[PBE+D3(BJ)] MoS₂Se₂W (space group P-6m2): cell length a = 3.214 Å, c lattice constant = 12.42 Å, mass density = 7.501 g/cm^3, average nearest-neighbor distance = 2.470 Å
[r2SCAN+rVV10] ClIO₈Pt (space group R3): cell volume per atom = 14 Å³ per atom
[DFT (PBE)] Fe₄MnNi₃Pt₂ (space group Pm), -1% uniaxial deformation along [010]: cell length a = 6.366 Å, b = 2.639 Å, c lattice constant = 7.758 Å, mass density = 11.14 g/cm^3, average nearest-neighbor distance = 2.527 Å, shortest Ni–neighbor distance in the first coordination shell = 2.518 Å
[DFT (PBEsol)] Al₂CoCu (space group P2/m): formation enthalpy = -0.2 eV/atom